Calculated properties

Formula	Symmetry	Theory	Result
monoclinic RuTi2S4	C2/m	DFT (r2SCAN)	interband ε2 (3 eV) 9.6; interband ε2 (5 eV) 7.8
orthorhombic Y4C2F	Imma	DFT (r2SCAN)	reflectance (450 nm) 28 %; reflectance (550 nm) 30 %; reflectance (633 nm) 31 %; reflectance (650 nm) 32 %
trigonal NiZn2Rb3F9	P-3m1	r²SCAN+U shifted to the HSE06 gap	onset of direct absorption at 1 per μm 6.60 eV; calculated onset above band gap 0.28 eV; onset of direct absorption at 10 per μm 7.24 eV; direct absorption at 589 nm 0.00 per μm; efficiency of an ideal solar cell 0.5 μm thick by direct absorption 0.0 %
monoclinic Bi2Pt2Te	P2_1/m	r²SCAN+rVV10	states at Fermi level with spin-orbit coupling 0.52 per eV per atom
LaHfNi2Si2	P-3m1	DFT (r2SCAN)	volume 17.6 Å³ per atom
monoclinic Cr4BaS7	P2_1/c	DFT (r2SCAN)	shear modulus 35.7 GPa; Young's modulus 90.0 GPa; Poisson ratio 0.26; density 4.10 g/cm³; hydrostatic bulk modulus 62.5 GPa; universal anisotropy index 0.96
monoclinic TcBi3O7	P2_1	DFT (r2SCAN)	electrons per atom (filled shells, O 2p) 5.0; band centre from the Fermi level (filled shells, O 2p) -3.94 eV
trigonal NiLa2SiI2	P3m1	r²SCAN+rVV10	calculated least direct gap with spin-orbit coupling 0.54 eV
tetragonal Sn4Pd3RhCa2	P-4m2	DFT (r2SCAN)	interband ε2 (3 eV) 5.6; interband ε2 (5 eV) 6.6
orthorhombic Ba2GeO4	Pnma	DFT (r2SCAN)	electrons per atom (filled shells, Ba 5p) 5.9; band centre from the valence band top (filled shells, Ba 5p) -10.42 eV; electrons per atom (filled shells, Ge 4s) 0.5; band centre from the valence band top (filled shells, Ge 4s) -5.79 eV; electrons per atom (filled shells, Ge 4p) 1.0; band centre from the valence band top (filled shells, Ge 4p) -2.98 eV
Ac2MgZrO6	P21/c	r²SCAN shifted to the HSE06 gap	onset of direct absorption at 1 per μm 6.28 eV; calculated onset above band gap 0.14 eV; onset of direct absorption at 10 per μm 6.52 eV; direct absorption at 589 nm 0.00 per μm; efficiency of an ideal solar cell 0.5 μm thick by direct absorption 0.0 %
Sc5Sb4As	I4/mmm	DFT (r2SCAN)	mean Bader charge (Sc) 1.60 e; mean Bader charge (Sb) -1.57 e; mean Bader charge (As) -1.73 e
NpAm4O10	I4/mmm	DFT (r2SCAN)	plasma frequency 1.57 eV; rms Fermi velocity 1.46 ×10⁵ m/s; resistivity times mean free path 30.8 ×10⁻¹⁶ Ω m²; lowest plasma frequency 0.87 eV; highest plasma frequency 1.83 eV; resistivity times mean free path along best axis 23.5 ×10⁻¹⁶ Ω m²
AgAu4	I4/m	DFT (r2SCAN)	interband ε2 (0.5 eV) 80; interband ε2 (0.75 eV) 21; interband ε2 (1 eV) 8.0; interband ε2 (1.25 eV) 4.0; interband ε2 (1.5 eV) 2.4; interband ε2 (2 eV) 1.2
orthorhombic RhLaN3	Cmmm	DFT (r2SCAN)	elastic constant (C44) 23.0 GPa; elastic constant (C55) 42.2 GPa; elastic constant (C66) 73.1 GPa
tetragonal Bi4Y5As	I4/mmm	r²SCAN+rVV10	interband ε2 (0.5 eV) 8.0; interband ε2 (0.75 eV) 2.7; interband ε2 (1 eV) 7.4; interband ε2 (1.25 eV) 14; interband ε2 (1.5 eV) 13; interband ε2 (2 eV) 12
orthorhombic SnInCu2	Pmm2	DFT (r2SCAN)	reflectance (450 nm) 75 %; reflectance (550 nm) 76 %; reflectance (633 nm) 75 %; reflectance (650 nm) 75 %
monoclinic Fe2TlNaCl8	C2/m	r²SCAN+U+rVV10 shifted to the HSE06 gap	refractive index at long wavelengths 1.81; electronic permittivity 3.28; refractive index at 589 nm 1.88; birefringence at long wavelengths 0.066; birefringence at 589 nm 0.077; Abbe number 13
orthorhombic Pt2O3	Cmmm	DFT (r2SCAN)	states at the Fermi level 0.34 per eV per atom
tetragonal Ni4HfP2	P4_2/mnm	DFT (r2SCAN)	quadrupole coupling size (Ni) 9.14 MHz; highest NQR line (Ni) 4.81 MHz; field gradient Vzz (P) 0.76 ×10²¹ V/m²; field gradient's asymmetry (P) 0.01
tetragonal In3Ag12Cu	P4/mmm	DFT (r2SCAN)	permittivity at 633 nm (ε1) -19; permittivity at 633 nm (ε2) 5.9
orthorhombic Ni4Ba3Ge4	Immm	DFT (r2SCAN)	reflectance (450 nm) 38 %; reflectance (550 nm) 48 %; reflectance (633 nm) 53 %; reflectance (650 nm) 54 %
monoclinic Cr5Ba5O14	C2/m	r²SCAN+U	bulk over shear modulus 2.00; longitudinal sound speed 5.66 km/s; transverse sound speed 3.10 km/s; mean sound speed 3.45 km/s; Debye temperature 425 K; minimum lattice thermal conductivity 1.1 W/(m K)
Ba3O2At2	C2/m	hybrid DFT (HSE06)	calculated band gap 3.40 eV